According to rev-vdW-DF2//r2SCAN+rVV10, the reaction SiH2Cl2(g) → SiH2Cl* + Cl* (dissociative adsorption; the two halves go to the two atoms of one dimer) at whichever two nearby dimer atoms give the lowest path (bare Si and bare Si) on biaxially strained (−3.0%) clean Si(001)-(2×1) (2.22 nm² surface cell) (remark: r2SCAN+rVV10 missed its lab check on barriers) has a transition-state energy relative to the adsorbed state of 0.14 eV, an E_TS − E(separated reactants) of -0.29 eV, an E_a,rev of 1.84 eV and a ΔE‡_overall, largest rise from any state to a subsequent one of 0.14 eV. According to RPBE//r2SCAN+rVV10, the reaction O-H* + O-SiH3* → (O)2SiH2* + H2 (later ligand exchange; following O-H* + SiH3(NiPr2) → O-SiH3* + HNiPr2; the grafted Si is bonded to one O of the surface) on amorphous SiO2 with an areal OH density of 4.1 groups/nm² (1.45 nm² surface cell) (remark: r2SCAN+rVV10 missed its lab check on barriers; one patch of a glass that a learned potential made) has an activation energy E_a of 1.39 eV and a backward barrier from the adsorbed products of 1.95 eV. According to HSE06-D3(BJ)//r2SCAN+rVV10 with a ωB97M-V cluster correction, the etch step (*N)3SiF + HF(g) + H2O(g) → (*N)2SiF2 + *NH + H2O(g) (HF breaking the Si-N back bond, with H2O as the proton's relay) on a-Si3N4 with 4.3 NH2/nm² and 4.3 NH/nm² (site: Si, initial bonds: F 1.61 Å, N 1.74 Å, N 1.74 Å, N 1.75 Å, bond broken: 1.74 Å, cell area: 1.16 nm²) (remark: r2SCAN+rVV10 missed its lab check on barriers; a lower path may exist; its edge-sharing tetrahedra may be unusually reactive; one patch of a glass that a learned potential made; one site of one small amorphous model; the surface is metastable, as it has a lower form) has an intrinsic activation barrier (referenced to the adsorbed reactants) of 1.97 eV, an energy of the transition state with respect to the infinitely separated reactants of 0.79 eV and a backward barrier from the surface-bound products of 2.58 eV. At the r2SCAN+rVV10 level, the reaction BH3(g) → BH2* + H* (dissociative adsorption; BH2 goes to the Ge atom and H to the Si atom) at the two atoms of one dimer (bare Ge and bare Si) on clean (001) surface of germanium with 2×1 periodicity (2.56 nm² surface cell) (remark: this method missed its lab check on barriers) shows a transition-state energy relative to the adsorbed state of 0.12 eV and an E_TS − E(separated reactants) of -1.68 eV. At the r2SCAN+rVV10 level, the reaction WCl5 → WCl5* (between the inhibitors) at a full inhibitor layer of bis(dimethylamino)dimethylsilane (bound by SiMe2(NMe2)2 → SiC4H12N* + C2H6N*; 1.3 per nm²) on pristine W(110) (1.48 nm² supercell) (remark: not checked against measurements; the adsorbed precursor is ionized, so this holds only at about one per cell; the top may be a constrained point on the way into the layer) shows a ΔE‡ (from the adsorbed state) of 0.03 eV. At the HSE06-D3(BJ)//r2SCAN+rVV10 level, the etch step *AlF2 + *O + HF(g) + H2O(g) → *AlF2-F + *O-H + H2O(g) (HF splitting its H-F bond over AlF2 and O, with H2O as the proton's relay) on amorphous Al2O3 with 7.2 × 10¹⁴ F atoms/cm² (starting bonds around the site's Al atom, in Å: r(Al–F) = 1.65 and 1.72, r(Al–O) = 1.79 and 1.82, lateral cell area 1.11 nm²) (remark: not checked against measurements; a higher saddle may lie on the way; one patch of a glass that a learned potential made; one site of one small amorphous model; other bonds change too; the barrier may be largely the molecule's release from another site; the saddle covers only a later part of the step; the surface is metastable, as it has a lower form) shows an intrinsic activation barrier (referenced to the adsorbed reactants) of 0.71 eV and an energy of the transition state with respect to the infinitely separated reactants of -1.44 eV.